CsCrCl3 in C2/m was studied in GGA-PBE (remark: not the ground state), where its net magnetic moment μ equals 0.80 μB/atom.

the (110) Ta2MoCo surface in Fm-3m, no. 225 (8.9 Å thick layer) was studied in GGA-PBE, where its net magnetic moment μ equals 0.12 μB/atom.

the (111) RuAg2 surface in Fm-3m, no. 225 (10.8 Å thick layer) was studied in GGA-PBEsol, where its net magnetic moment μ equals 0.67 μB/atom.

A two-dimensional (2D) nanosheet of Ge2RhVTe6 was studied in GGA-PBE, where its net magnetic moment μ equals 0.20 μB/atom.

Within GGA-PBEsol, the (11-20) CoPdNi surface in P3m1, no. 156 (6.5 Å thick layer) is found to have a net magnetic moment μ of 0.97 μB/atom.

the (100) MnSnGe surface in P4/nmm, no. 129 (4.3 Å thick layer) was studied in GGA-PBE (remark: not the ground state), where its net magnetic moment μ equals 1.17 μB/atom.

CsTlAgTiF6 in F-43m, no. 216 was studied in GGA-PBE, where its net magnetic moment μ equals 0.09 μB/atom.

MoFeB in P-62m, no. 189 was studied in TPSS, where its net magnetic moment μ equals 0.43 μB/atom.